Relaxed structures from a DFT study of these cases:
- Fe on In's site with added H near the interface of amorphous HfO2 on amorphous In2O3
- Fe on In's site near the interface of amorphous HfO2 on amorphous In2O3

They can include metastable forms and reference structures, such as a clean host or a free molecule. Learned potentials proposed many of the starting structures, and made any amorphous part.

A periodic cell (FeHf40In51O158, charge +3, net moment 2 μB), relaxed in r2SCAN:
250
Lattice="11 0 0 0 11 0 0 0 26.2338" pbc="T T T"
O 10.897 9.513 0.044
Hf 5.38 5.481 0.118
O 9.517 7.206 0.302
Hf 7.745 8.227 0.273
O 5.83 9.504 0.293
O 10.96 4.576 0.474
In 9.813 0.24 0.623
O 1.115 0.856 0.559
O 3.794 6.514 0.625
In 1.719 5.754 0.749
O 7.724 0.912 0.77
O 2.744 3.712 0.962
O 2.81 9.721 1.14
In 0.799 2.877 1.347
In 5.756 0.372 1.433
In 4.341 8.347 1.45
O 3.828 1.319 1.621
O 8.696 9.438 1.758
O 9.945 1.973 1.893
O 5.645 4.707 1.932
O 6.629 7.534 1.937
In 7.978 2.855 1.984
In 10.685 8.436 1.97
O 1.445 7.369 2.171
In 2.18 0.183 2.484
In 4.27 3.163 2.593
O 6.14 2.095 2.703
O 8.416 4.74 2.813
O 1.137 4.857 2.925
O 0.243 10.273 3.165
O 1.422 2.005 3.266
In 6.726 5.886 3.288
O 5.671 10.234 3.34
O 4.206 7.597 3.433
In 7.431 9.045 3.408
In 10.219 5.337 3.584
O 9.949 7.46 3.744
In 2.372 6.554 3.839
In 10.371 1.43 3.902
O 8.333 2.003 4.146
O 3.642 4.461 4.141
O 2.745 10.612 4.55
In 6.446 0.949 4.588
In 1.718 3.605 4.642
O 7.156 7.413 4.719
O 4.448 1.885 4.828
O 10.564 3.46 4.807
In 4.249 9.074 4.918
O 7.885 10.34 5.045
In 0.872 9.701 5.133
O 6.589 4.792 5.181
O 2.275 8.116 5.418
In 8.428 3.498 5.623
O 1.484 5.585 5.599
O 10.749 0.563 5.744
In 4.922 3.665 5.729
O 9.279 5.502 5.672
In 9.104 7.558 5.7
In 3.286 0.81 6.262
O 6.728 2.292 6.336
O 5.094 10.528 6.427
O 2.059 2.623 6.499
O 10.41 8.976 6.52
In 6.328 6.324 6.612
O 4.722 7.705 6.615
In 9.014 10.605 6.73
In 10.905 4.942 6.938
In 2.755 6.715 7.061
O 4.44 4.984 7.27
O 7.599 7.988 7.305
In 0.415 1.67 7.529
O 9.708 3.194 7.469
O 1.89 10.89 7.632
In 5.783 9.114 7.924
In 6.103 1.263 8.034
O 4.078 1.722 8.149
O 10.331 6.573 8.118
O 1.709 5.03 8.171
O 7.457 5.392 8.348
O 7.444 10.68 8.343
O 10.174 0.217 8.384
In 3.094 3.57 8.515
O 1.853 7.725 8.648
In 0.561 9.36 8.575
In 8.606 7.228 8.992
O 1.476 2.274 9.349
In 8.597 3.648 9.332
O 6.683 2.697 9.365
O 5.596 7.586 9.419
O 4.747 10.319 9.444
In 2.82 0.522 9.643
In 0.787 6.102 9.702
O 9.733 8.977 9.714
In 5.972 5.443 9.775
In 8.856 10.993 10.022
O 10.309 4.565 10.097
O 4.292 4.274 10.16
O 1.453 10.154 10.39
O 9.351 1.97 10.628
O 5.135 9.818 10.748
In 0.32 2.943 11.048
O 8.03 7.208 10.96
In 5.417 2.626 11.128
Fe 5.144 8.07 11.132
O 3.477 7.531 11.235
O 3.634 1.559 11.269
O 7.355 4.311 11.308
O 0.466 7.21 11.432
O 1.681 4.797 11.461
O 5.569 6.307 11.667
In 9.621 8.298 11.798
In 1.856 8.778 11.844
O 6.747 1.284 11.968
In 3.62 5.423 11.987
O 8.604 10.222 12.007
In 8.283 2.725 12.409
In 7.521 6.03 12.634
O 0.888 1.684 12.721
O 10.151 3.755 12.862
In 0.148 5.568 12.872
O 5.646 8.647 12.874
O 4.533 3.648 12.96
In 6.647 10.486 12.969
In 2.881 2.303 13.104
O 0.117 9.139 13.192
O 9.405 6.824 13.363
O 3.032 9.105 13.504
In 9.972 10.774 13.653
O 9.177 1.61 13.971
O 1.577 3.925 14.148
O 3.866 6.06 14.057
O 7.092 3.295 14.153
O 3.598 0.979 14.538
Hf 0.062 2.634 14.53
O 6.622 5.883 14.481
Hf 4.399 8.078 14.637
O 0.703 6.374 14.731
O 8.811 9.269 14.656
Hf 5.385 4.217 14.81
In 2.109 10.449 14.76
O 6.792 0.288 14.971
O 0.373 0.539 15.118
Hf 10.36 7.922 15.197
Hf 2.377 5.463 15.485
O 6.168 8.38 15.492
Hf 7.886 2.134 15.643
O 9.594 3.55 15.658
O 1.103 8.839 15.695
O 3.55 3.798 15.834
O 3.773 9.725 16.032
Hf 4.844 0.596 16.173
O 9.094 6.437 16.194
O 3.307 7.174 16.235
O 5.849 2.541 16.259
Hf 7.05 6.782 16.369
Hf 7.979 9.935 16.429
O 9.078 0.684 16.532
O 0.878 2.455 16.531
O 5.653 5.287 16.658
O 9.845 9.029 16.947
Hf 9.308 4.691 17.288
Hf 2.271 8.547 17.33
Hf 0.047 0.816 17.384
O 1.771 5.04 17.352
O 6.231 10.742 17.403
O 7.98 3.162 17.501
O 3.556 1.113 17.578
Hf 2.532 3.091 17.627
O 7.41 8.331 17.635
O 1.343 10.354 17.916
Hf 6.208 3.961 18.024
O 0.725 7.439 18.096
O 7.584 5.594 18.229
O 4.364 3.39 18.517
O 10.589 4.454 18.739
O 8.484 10.228 18.815
O 1.437 1.663 18.913
Hf 10.092 8.602 18.947
O 10.004 1.563 18.989
Hf 6.525 9.657 19.085
O 3.139 9.011 19.178
Hf 1.216 5.806 19.342
Hf 2.866 0.12 19.382
O 5.777 7.857 19.51
O 2.092 3.864 19.604
O 3.154 6.221 19.616
O 4.923 10.745 19.845
O 8.989 7.246 19.852
Hf 0.185 2.927 20.112
O 6.071 4.48 20.072
Hf 7.089 6.408 20.239
O 10.512 9.971 20.34
Hf 8.902 0.552 20.401
Hf 4.044 3.651 20.489
O 7.172 1.781 20.555
O 0.428 7.488 20.591
Hf 3.993 7.638 20.578
O 3.611 1.68 20.769
O 7.138 10.222 21.038
O 0.268 4.934 21.144
O 1.941 10.701 21.215
O 9.55 2.469 21.309
O 8.406 5.13 21.269
Hf 5.587 0.757 21.493
O 5.441 6.621 21.628
Hf 7.437 3.462 21.805
Hf 9.85 6.545 21.842
Hf 0.839 9.096 21.807
O 3.16 4.698 21.944
O 1.05 2.461 21.969
O 7.788 7.572 21.993
O 5.344 2.847 22.104
O 2.731 7.996 22.111
O 9.255 0.128 22.365
O 9.983 8.528 22.67
O 4.25 10.894 22.712
Hf 2.462 1.055 22.8
Hf 8.005 9.558 22.89
Hf 1.277 4.446 22.995
O 6.484 4.739 23.225
O 0.529 6.433 23.228
Hf 10.209 1.762 23.259
O 6.757 0.28 23.513
O 8.186 2.708 23.464
Hf 4.425 4.366 23.539
Hf 6.587 6.745 23.464
O 6.165 8.774 23.684
O 0.794 0.547 23.767
O 2.978 2.798 23.789
O 9.057 6.295 23.921
O 1.15 8.988 23.886
O 10.725 3.641 24.003
Hf 2.628 7.28 24.092
O 4.657 6.337 24.201
O 2.504 5.216 24.423
Hf 5.036 10.288 24.531
Hf 10.445 7.87 24.72
O 3.136 0.411 24.838
O 8.582 9.059 24.832
O 9.354 1.1 25.014
O 3.533 8.887 24.963
Hf 7.425 1.754 25.081
In 9.405 4.738 25.333
O 4.96 3.79 25.428
O 5.488 1.095 25.596
O 6.863 6.608 25.598
O 1.245 7.295 25.633
Hf 1.798 10.094 25.584
In 3.531 2.208 25.851
O 7.873 3.546 26.127

A periodic cell (FeHf40In51O158, charge +5, net moment 2 μB), relaxed in r2SCAN:
250
Lattice="11 0 0 0 11 0 0 0 26.2338" pbc="T T T"
O 10.883 9.49 0.041
Hf 5.424 5.439 0.191
O 9.522 7.199 0.331
Hf 7.733 8.2 0.263
O 5.839 9.492 0.268
O 10.955 4.553 0.495
In 9.772 0.202 0.622
O 1.112 0.806 0.552
In 1.795 5.646 0.62
O 3.828 6.487 0.641
O 7.717 0.897 0.742
O 2.72 3.668 1.002
O 2.716 9.589 1.218
In 0.766 2.803 1.258
In 5.765 0.365 1.418
In 4.393 8.339 1.442
O 3.817 1.28 1.624
O 8.662 9.437 1.732
O 9.92 1.945 1.872
O 6.603 7.493 1.915
In 7.964 2.859 2.002
O 5.596 4.658 2.005
In 10.638 8.45 1.958
O 1.462 7.322 2.165
In 2.15 0.198 2.472
O 6.151 2.049 2.682
In 4.255 3.095 2.725
O 8.368 4.778 2.796
O 1.142 5.142 2.906
O 0.229 10.268 3.132
O 1.399 2.09 3.231
In 6.666 5.881 3.326
O 5.638 10.21 3.271
O 4.244 7.619 3.444
In 7.409 9.063 3.384
In 10.159 5.393 3.565
O 9.952 7.511 3.741
In 10.343 1.488 3.897
In 2.49 6.548 3.916
O 8.317 2.068 4.146
O 3.597 4.548 4.237
O 2.683 10.69 4.529
In 6.411 0.969 4.612
In 1.671 3.68 4.647
O 4.411 2.037 4.7
O 10.541 3.545 4.706
O 7.161 7.445 4.704
In 4.232 9.188 4.846
O 7.91 10.37 4.972
In 0.841 9.727 5.108
O 6.531 4.864 5.249
O 2.277 8.165 5.387
In 8.393 3.557 5.636
O 10.689 0.578 5.724
O 1.464 5.646 5.65
O 9.268 5.553 5.67
In 9.094 7.606 5.709
In 4.905 3.703 5.894
In 3.273 0.93 6.189
O 5.137 10.704 6.153
O 6.777 2.32 6.344
O 1.871 2.658 6.484
O 10.418 8.995 6.528
In 6.28 6.54 6.553
O 4.689 7.954 6.63
In 8.967 10.617 6.706
In 10.873 5.026 6.964
In 2.775 6.826 7.087
O 7.57 8.143 7.293
O 4.584 5.309 7.39
In 0.347 1.651 7.524
O 4.248 2.39 7.533
O 9.705 3.258 7.487
O 1.936 10.964 7.621
In 5.699 9.419 7.875
In 6.048 1.421 8.089
O 1.702 5.114 8.178
O 10.211 6.6 8.217
O 7.477 10.831 8.302
O 10.197 0.147 8.39
O 7.481 5.496 8.385
In 2.855 3.512 8.558
In 0.513 9.371 8.562
O 1.835 7.775 8.679
In 8.427 7.325 9.042
O 4.77 10.957 8.973
In 5.71 5.101 9.333
O 5.617 7.694 9.272
O 1.452 2.164 9.391
O 6.556 2.966 9.386
In 8.628 3.767 9.395
In 2.842 0.396 9.654
In 0.737 6.145 9.698
O 9.665 8.945 9.76
In 8.833 0.023 10.001
O 4.106 4.118 10.169
O 10.392 4.563 10.159
O 1.443 10.09 10.409
O 9.354 1.991 10.58
Fe 5.545 7.844 10.982
In 0.328 2.895 11.089
O 7.611 7.565 11.07
In 5.351 2.545 11.175
O 3.584 1.47 11.317
O 7.634 4.317 11.34
O 3.768 7.566 11.307
O 5.638 6.033 11.351
O 0.491 7.23 11.436
O 5.675 9.465 11.397
O 1.701 4.793 11.504
In 9.628 8.352 11.821
In 1.982 8.693 11.79
O 6.798 1.296 11.922
In 3.647 5.412 11.943
O 8.741 10.31 12.014
In 8.34 2.703 12.433
In 7.527 5.972 12.57
O 0.848 1.572 12.762
In 0.153 5.555 12.833
O 10.227 3.71 12.905
O 4.543 3.624 12.959
In 6.808 10.51 12.974
In 2.862 2.268 13.134
O 9.386 6.808 13.238
O 0.21 9.096 13.215
O 3.095 9.057 13.501
In 10.169 10.832 13.572
O 6.085 8.577 13.758
O 9.206 1.579 14.005
O 3.784 6.073 14.027
O 7.127 3.294 14.181
O 1.628 3.836 14.17
O 6.558 5.908 14.41
O 3.635 0.931 14.54
Hf 0.079 2.612 14.583
O 8.93 9.33 14.638
O 0.695 6.328 14.711
Hf 4.248 8.011 14.718
Hf 5.404 4.168 14.812
In 2.156 10.422 14.779
O 6.863 0.292 14.978
O 0.443 0.523 15.179
Hf 10.421 7.941 15.175
O 6.31 8.459 15.237
Hf 2.355 5.394 15.492
Hf 7.921 2.112 15.661
O 9.612 3.526 15.681
O 1.159 8.813 15.72
O 3.584 3.78 15.852
O 9.127 6.361 16.129
O 3.817 9.654 16.065
Hf 4.883 0.603 16.19
O 5.868 2.518 16.262
Hf 7.147 6.686 16.305
O 3.309 7.098 16.303
Hf 8.074 9.96 16.42
O 9.148 0.688 16.577
O 0.895 2.469 16.576
O 5.712 5.249 16.624
O 9.82 8.884 16.957
Hf 9.348 4.653 17.318
Hf 0.1 0.819 17.426
O 1.772 5.004 17.367
O 7.162 8.338 17.399
Hf 2.293 8.518 17.404
O 6.294 10.796 17.393
O 8.006 3.135 17.531
O 3.555 1.078 17.568
Hf 2.563 3.073 17.664
Hf 6.238 3.944 18.035
O 1.319 10.293 17.982
O 0.768 7.4 18.124
O 7.622 5.596 18.181
O 4.401 3.359 18.539
O 10.613 4.429 18.781
O 8.5 10.122 18.781
O 1.472 1.645 18.939
O 10.032 1.531 19.017
Hf 10.162 8.582 18.984
Hf 6.515 9.653 19.057
O 3.196 9.004 19.198
Hf 2.898 0.113 19.421
Hf 1.245 5.774 19.379
O 5.822 7.851 19.521
O 2.126 3.846 19.631
O 3.181 6.212 19.63
O 8.983 7.26 19.812
O 4.958 10.755 19.838
Hf 0.206 2.903 20.147
O 6.111 4.474 20.066
Hf 7.117 6.399 20.256
Hf 8.914 0.511 20.407
O 10.515 9.965 20.38
Hf 4.077 3.643 20.517
O 7.195 1.766 20.565
O 0.433 7.478 20.608
Hf 4.028 7.619 20.602
O 3.633 1.671 20.786
O 7.165 10.198 21.013
O 0.298 4.912 21.175
O 1.961 10.683 21.225
O 9.567 2.439 21.323
O 8.446 5.112 21.262
Hf 5.62 0.745 21.513
O 5.467 6.595 21.623
Hf 7.471 3.447 21.81
Hf 0.855 9.089 21.838
Hf 9.875 6.523 21.872
O 1.075 2.445 21.992
O 3.186 4.684 21.986
O 7.815 7.533 22.005
O 5.371 2.835 22.114
O 2.749 7.984 22.117
O 9.25 0.112 22.374
O 9.999 8.505 22.689
O 4.255 10.879 22.714
Hf 2.478 1.037 22.825
Hf 8.014 9.532 22.887
Hf 1.302 4.416 23.03
O 6.503 4.723 23.232
O 0.563 6.412 23.247
Hf 10.222 1.733 23.27
O 6.759 0.267 23.493
O 8.213 2.713 23.479
Hf 6.581 6.729 23.474
Hf 4.456 4.34 23.573
O 6.164 8.761 23.661
O 0.8 0.503 23.754
O 2.994 2.779 23.82
O 9.097 6.265 23.939
O 1.165 8.957 23.904
O 10.755 3.606 24.034
Hf 2.646 7.261 24.097
O 4.646 6.323 24.172
O 2.494 5.192 24.505
Hf 5.039 10.271 24.525
Hf 10.454 7.843 24.74
O 8.578 9.022 24.826
O 3.135 0.374 24.868
O 9.36 1.087 25.016
O 3.543 8.86 24.989
Hf 7.427 1.745 25.08
In 9.402 4.693 25.334
O 4.964 3.783 25.47
O 5.487 1.085 25.576
O 6.866 6.576 25.592
Hf 1.803 10.043 25.605
O 1.265 7.293 25.667
In 3.553 2.185 25.88
O 7.848 3.543 26.141

A periodic cell (FeHf40In51O158, charge +4, net moment 3 μB), relaxed in HSE06:
250
Lattice="11 0 0 0 11 0 0 0 26.2338" pbc="T T T"
O 10.896 9.524 0.045
Hf 5.331 5.504 0.165
O 9.514 7.237 0.349
Hf 7.734 8.213 0.314
O 5.799 9.5 0.298
O 1.097 0.887 0.549
O 10.945 4.571 0.503
In 9.8 0.234 0.648
O 3.75 6.561 0.613
O 7.73 0.885 0.754
In 1.686 5.763 0.837
O 2.716 3.741 0.99
O 2.778 9.79 1.129
In 0.789 2.876 1.332
In 5.749 0.401 1.423
In 4.27 8.395 1.436
O 3.824 1.372 1.635
O 8.682 9.448 1.767
O 9.936 1.966 1.899
In 7.993 2.857 1.999
O 5.57 4.737 1.984
O 6.627 7.526 1.957
In 10.671 8.465 1.986
O 1.438 7.427 2.182
In 2.147 0.246 2.47
O 6.171 2.099 2.667
In 4.282 3.156 2.728
O 8.393 4.756 2.824
O 1.113 4.957 2.973
O 0.223 10.313 3.15
O 1.383 2.073 3.271
In 6.713 5.883 3.302
O 5.657 10.277 3.283
O 4.147 7.696 3.424
In 7.385 9.091 3.388
In 10.178 5.38 3.596
O 9.944 7.488 3.758
In 10.349 1.509 3.924
In 2.341 6.629 3.869
O 8.324 2.066 4.162
O 3.611 4.54 4.259
O 2.671 10.716 4.536
In 6.422 0.989 4.602
O 4.452 2.036 4.707
In 1.681 3.692 4.651
O 7.143 7.457 4.698
O 10.529 3.538 4.816
In 4.19 9.207 4.848
O 7.889 10.366 5.002
In 0.823 9.758 5.105
O 6.538 4.878 5.241
O 2.232 8.204 5.403
In 8.402 3.559 5.646
O 10.68 0.583 5.746
O 9.254 5.566 5.693
O 1.465 5.679 5.654
In 9.071 7.613 5.685
In 4.913 3.719 5.875
In 3.285 0.951 6.18
O 5.113 10.693 6.156
O 6.795 2.327 6.35
O 1.878 2.658 6.487
In 6.242 6.559 6.512
O 10.388 8.999 6.521
O 4.657 7.964 6.625
In 8.972 10.628 6.708
In 10.868 5.02 6.947
In 2.744 6.848 7.058
O 7.533 8.104 7.299
O 4.62 5.32 7.385
In 0.355 1.657 7.528
O 4.261 2.417 7.521
O 9.72 3.265 7.534
O 1.949 10.989 7.633
In 5.686 9.433 7.855
In 6.056 1.434 8.078
O 1.703 5.11 8.171
O 10.204 6.556 8.242
O 7.489 10.839 8.3
O 10.213 0.145 8.396
In 2.854 3.511 8.545
O 7.505 5.469 8.452
In 0.523 9.386 8.559
O 1.801 7.77 8.65
In 8.43 7.313 9.025
O 4.781 10.978 8.956
In 5.712 5.065 9.307
O 5.583 7.735 9.276
O 1.465 2.171 9.396
O 6.565 2.942 9.406
In 8.648 3.78 9.42
In 2.858 0.402 9.648
In 0.734 6.136 9.685
O 9.664 8.94 9.754
In 8.848 0.015 9.995
O 4.111 4.101 10.153
O 10.408 4.56 10.215
O 1.489 10.072 10.393
O 9.362 1.976 10.591
O 7.603 7.551 11.049
Fe 5.549 7.838 10.971
In 0.341 2.884 11.094
In 5.361 2.529 11.168
O 3.606 1.459 11.314
O 5.639 6.023 11.309
O 3.785 7.562 11.325
O 7.654 4.292 11.361
O 0.502 7.231 11.416
O 5.684 9.44 11.391
O 1.722 4.806 11.517
In 9.63 8.34 11.8
In 1.984 8.681 11.778
In 3.666 5.402 11.928
O 6.788 1.295 11.961
O 8.729 10.289 12.013
In 8.352 2.683 12.437
In 7.528 5.961 12.541
O 0.892 1.596 12.746
In 0.147 5.546 12.8
O 4.555 3.614 12.947
O 10.24 3.698 12.918
In 6.799 10.496 12.966
In 2.889 2.252 13.13
O 9.385 6.787 13.191
O 0.173 9.076 13.21
O 3.061 9.063 13.494
In 10.114 10.774 13.624
O 6.063 8.571 13.777
O 9.219 1.557 13.995
O 3.787 6.066 14.013
O 7.144 3.27 14.188
O 1.653 3.811 14.176
O 6.583 5.881 14.385
O 3.636 0.919 14.547
Hf 0.099 2.591 14.559
O 0.695 6.307 14.68
Hf 4.216 8.004 14.703
O 8.909 9.281 14.66
Hf 5.424 4.153 14.798
In 2.158 10.415 14.793
O 6.875 0.262 14.978
O 0.443 0.5 15.152
Hf 10.43 7.912 15.171
O 6.266 8.429 15.212
Hf 2.358 5.372 15.469
Hf 7.934 2.091 15.657
O 9.63 3.484 15.688
O 1.158 8.795 15.716
O 3.608 3.781 15.846
O 9.133 6.336 16.111
O 3.805 9.643 16.058
Hf 4.891 0.586 16.193
O 5.879 2.496 16.253
Hf 7.153 6.675 16.29
O 3.292 7.091 16.285
Hf 8.081 9.94 16.445
O 9.163 0.664 16.569
O 0.926 2.431 16.555
O 5.729 5.236 16.598
O 9.823 8.856 16.96
Hf 9.35 4.631 17.304
O 1.77 4.983 17.34
Hf 0.113 0.808 17.424
O 7.161 8.316 17.396
Hf 2.287 8.501 17.408
O 6.296 10.769 17.396
O 8.005 3.119 17.519
O 3.571 1.062 17.571
Hf 2.576 3.061 17.648
Hf 6.247 3.94 18.02
O 1.338 10.287 17.963
O 0.759 7.388 18.124
O 7.628 5.577 18.156
O 4.416 3.343 18.524
O 10.617 4.405 18.759
O 8.498 10.108 18.776
O 1.484 1.632 18.927
O 10.048 1.508 19.014
Hf 10.146 8.556 18.993
Hf 6.517 9.63 19.065
O 3.196 9.002 19.194
Hf 2.904 0.096 19.429
Hf 1.244 5.754 19.363
O 5.813 7.836 19.53
O 2.142 3.833 19.6
O 3.158 6.248 19.599
O 8.942 7.262 19.818
O 4.969 10.731 19.852
Hf 0.218 2.887 20.139
O 6.113 4.466 20.052
Hf 7.101 6.39 20.291
Hf 8.928 0.496 20.414
O 10.516 9.946 20.371
Hf 4.1 3.598 20.503
O 7.21 1.749 20.577
O 0.4 7.464 20.599
Hf 4.016 7.613 20.615
O 3.638 1.64 20.789
O 7.183 10.184 21.012
O 0.309 4.89 21.141
O 1.959 10.664 21.232
O 9.588 2.407 21.318
O 8.451 5.095 21.257
Hf 5.645 0.718 21.529
O 5.454 6.606 21.642
Hf 7.472 3.435 21.819
Hf 0.848 9.067 21.846
O 3.206 4.659 21.919
Hf 9.867 6.513 21.887
O 1.085 2.427 21.978
O 7.81 7.508 22.029
O 5.386 2.817 22.097
O 2.722 7.967 22.121
O 9.266 0.093 22.377
O 9.987 8.491 22.692
O 4.263 10.876 22.718
Hf 2.507 1.047 22.816
Hf 8.012 9.525 22.905
Hf 1.313 4.413 22.991
O 6.5 4.735 23.202
O 0.543 6.396 23.208
Hf 10.232 1.72 23.276
O 6.76 0.259 23.486
O 8.224 2.692 23.474
Hf 6.592 6.731 23.523
Hf 4.439 4.369 23.551
O 6.159 8.764 23.664
O 0.834 0.508 23.776
O 3.002 2.799 23.793
O 1.137 8.95 23.916
O 10.769 3.598 24.007
O 9.093 6.249 23.966
Hf 2.611 7.27 24.132
O 4.673 6.334 24.223
O 2.547 5.208 24.371
Hf 5.035 10.276 24.55
Hf 10.434 7.85 24.765
O 8.555 9.006 24.833
O 3.165 0.446 24.852
O 9.373 1.063 25.014
O 3.502 8.91 24.968
Hf 7.449 1.736 25.098
In 9.44 4.668 25.324
O 4.964 3.814 25.448
O 5.508 1.094 25.585
O 6.85 6.587 25.634
O 1.209 7.206 25.635
Hf 1.777 10.155 25.566
In 3.553 2.245 25.889
O 7.915 3.503 26.135

A periodic cell (FeHf40In51O158, charge +3, net moment 4 μB), relaxed in HSE06:
250
Lattice="11 0 0 0 11 0 0 0 26.2338" pbc="T T T"
Hf 5.332 5.535 0.107
O 10.888 9.524 0.056
O 9.496 7.239 0.34
Hf 7.725 8.231 0.296
O 5.798 9.514 0.3
O 1.112 0.861 0.543
O 10.955 4.566 0.508
In 9.802 0.239 0.613
O 3.749 6.553 0.644
O 7.724 0.9 0.76
In 1.688 5.774 0.812
O 2.729 3.721 0.937
O 2.806 9.765 1.137
In 0.806 2.848 1.295
In 5.753 0.392 1.424
In 4.304 8.376 1.474
O 3.832 1.348 1.609
O 8.666 9.435 1.795
O 9.951 1.957 1.874
O 5.638 4.754 1.914
O 6.581 7.54 1.942
In 8 2.854 1.968
In 10.646 8.463 1.988
O 1.419 7.44 2.156
In 2.184 0.203 2.491
In 4.285 3.202 2.525
O 6.149 2.13 2.679
O 8.431 4.742 2.792
O 1.176 4.952 2.956
O 1.421 2.037 3.228
O 0.24 10.303 3.175
In 6.758 5.881 3.274
O 5.674 10.282 3.314
In 7.374 9.064 3.418
O 4.117 7.672 3.46
In 10.223 5.328 3.574
O 10.004 7.436 3.763
In 10.391 1.453 3.885
In 2.268 6.67 3.866
O 8.358 2.034 4.12
O 3.675 4.365 4.13
In 6.483 0.982 4.551
In 1.744 3.623 4.625
O 2.716 10.639 4.565
O 7.175 7.412 4.687
O 10.594 3.478 4.766
O 4.527 1.82 4.913
In 4.193 9.085 4.973
In 0.839 9.75 5.147
O 7.847 10.364 5.055
O 6.61 4.801 5.181
O 2.223 8.16 5.463
In 8.465 3.503 5.617
O 1.53 5.593 5.618
O 10.721 0.588 5.736
In 4.952 3.646 5.694
O 9.31 5.496 5.669
In 9.094 7.546 5.678
In 3.289 0.809 6.29
O 6.809 2.281 6.335
O 2.058 2.612 6.475
O 10.363 8.989 6.497
O 5.025 10.443 6.468
In 6.306 6.282 6.642
O 4.7 7.651 6.643
In 8.998 10.62 6.717
In 10.934 4.956 6.941
In 2.742 6.727 7.08
O 4.463 4.92 7.248
O 7.583 7.943 7.286
O 9.745 3.209 7.447
In 0.427 1.672 7.524
O 1.867 10.907 7.641
In 5.79 9.092 7.927
In 6.124 1.293 8.013
O 10.331 6.549 8.129
O 4.1 1.714 8.168
O 1.741 5.034 8.187
O 7.419 10.682 8.34
O 10.154 0.231 8.365
O 7.451 5.377 8.373
In 3.139 3.581 8.517
O 1.804 7.728 8.632
In 0.551 9.377 8.588
In 8.612 7.227 8.972
O 1.494 2.284 9.336
In 8.617 3.63 9.31
O 6.729 2.659 9.384
O 5.694 7.623 9.459
O 4.665 10.239 9.452
In 2.798 0.531 9.659
In 0.786 6.09 9.706
O 9.708 8.988 9.701
In 6.039 5.477 9.853
In 8.855 10.996 10.009
O 10.317 4.528 10.067
O 4.348 4.313 10.164
O 1.46 10.137 10.395
O 9.36 1.959 10.627
O 5.031 9.856 10.738
O 8.11 7.099 10.95
In 0.334 2.951 11.037
In 5.435 2.64 11.128
O 3.648 1.589 11.246
Fe 5.154 8.066 11.186
O 7.335 4.296 11.336
O 3.368 7.415 11.259
O 0.406 7.18 11.417
O 1.66 4.773 11.467
O 5.602 6.346 11.736
In 9.611 8.292 11.787
In 1.848 8.716 11.819
O 6.745 1.289 11.977
In 3.596 5.428 11.987
O 8.618 10.221 11.998
In 8.296 2.704 12.4
O 0.912 1.721 12.703
In 7.582 5.987 12.659
O 10.138 3.767 12.863
In 0.149 5.568 12.872
O 5.658 8.746 12.858
O 4.521 3.657 12.951
In 6.71 10.519 13.001
In 2.899 2.294 13.093
O 0.107 9.128 13.166
O 9.412 6.837 13.381
O 3.015 9.108 13.482
In 9.99 10.759 13.66
O 9.19 1.592 13.96
O 7.09 3.261 14.141
O 3.887 6.044 14.077
O 1.579 3.929 14.155
O 3.602 0.978 14.534
Hf 0.07 2.636 14.514
O 6.676 5.831 14.485
Hf 4.356 8.078 14.642
O 0.713 6.378 14.718
O 8.821 9.283 14.673
In 2.118 10.444 14.741
Hf 5.393 4.211 14.8
O 6.811 0.282 14.987
O 0.398 0.545 15.092
Hf 10.357 7.911 15.194
Hf 2.381 5.454 15.478
O 6.129 8.32 15.459
Hf 7.897 2.135 15.635
O 9.596 3.537 15.657
O 1.088 8.857 15.693
O 3.558 3.797 15.837
O 3.763 9.729 16.025
Hf 4.846 0.596 16.174
O 9.096 6.428 16.199
O 3.276 7.188 16.222
O 5.856 2.538 16.253
Hf 7.045 6.775 16.36
O 9.102 0.689 16.534
O 0.888 2.456 16.521
Hf 8.008 9.947 16.454
O 5.653 5.281 16.646
O 9.837 8.999 16.962
Hf 9.307 4.685 17.283
O 1.78 5.038 17.349
Hf 2.253 8.56 17.328
Hf 0.062 0.829 17.381
O 6.236 10.743 17.401
O 7.975 3.165 17.49
O 3.559 1.105 17.576
Hf 2.541 3.092 17.618
O 7.375 8.338 17.615
O 1.338 10.357 17.928
Hf 6.207 3.962 18.015
O 0.727 7.441 18.105
O 7.579 5.589 18.224
O 4.371 3.377 18.518
O 10.594 4.447 18.728
O 8.482 10.219 18.812
O 1.448 1.668 18.904
O 10.02 1.551 18.992
Hf 10.093 8.592 18.963
Hf 6.521 9.651 19.081
O 3.147 9.018 19.166
Hf 1.22 5.8 19.333
Hf 2.871 0.119 19.385
O 5.778 7.857 19.528
O 2.101 3.864 19.594
O 3.142 6.245 19.618
O 8.965 7.253 19.861
O 4.929 10.739 19.854
Hf 0.193 2.925 20.105
O 6.07 4.476 20.068
Hf 7.083 6.403 20.252
Hf 8.91 0.543 20.405
O 10.504 9.965 20.352
Hf 4.053 3.632 20.486
O 7.181 1.775 20.573
O 0.402 7.492 20.592
Hf 3.985 7.65 20.582
O 3.614 1.667 20.776
O 7.148 10.216 21.036
O 0.269 4.926 21.128
O 1.941 10.689 21.215
O 9.569 2.446 21.307
O 8.406 5.125 21.272
Hf 5.603 0.744 21.501
O 5.428 6.629 21.637
Hf 7.43 3.462 21.811
Hf 0.828 9.092 21.823
O 3.169 4.681 21.926
Hf 9.848 6.544 21.851
O 1.06 2.459 21.963
O 7.788 7.551 22.02
O 5.35 2.841 22.098
O 2.714 8.003 22.112
O 9.255 0.118 22.369
O 9.973 8.516 22.686
O 4.254 10.897 22.716
Hf 2.477 1.056 22.787
Hf 8 9.553 22.897
Hf 1.284 4.444 22.969
O 6.474 4.747 23.216
O 0.547 6.431 23.192
Hf 10.219 1.75 23.25
O 6.754 0.273 23.511
O 8.197 2.705 23.46
Hf 4.416 4.37 23.535
Hf 6.558 6.754 23.473
O 6.15 8.782 23.674
O 0.808 0.535 23.751
O 2.997 2.794 23.782
O 1.123 8.972 23.909
O 10.752 3.622 24.005
O 9.103 6.272 23.958
Hf 2.59 7.278 24.098
O 4.646 6.343 24.224
O 2.518 5.214 24.374
Hf 5.022 10.284 24.539
Hf 10.422 7.863 24.743
O 3.141 0.426 24.837
O 8.557 9.043 24.84
O 9.362 1.085 25.003
O 3.497 8.902 24.957
Hf 7.438 1.741 25.073
In 9.438 4.695 25.324
O 4.955 3.821 25.435
O 5.494 1.103 25.588
O 6.846 6.623 25.6
O 1.202 7.231 25.626
Hf 1.785 10.126 25.577
In 3.553 2.222 25.834
O 7.92 3.513 26.121
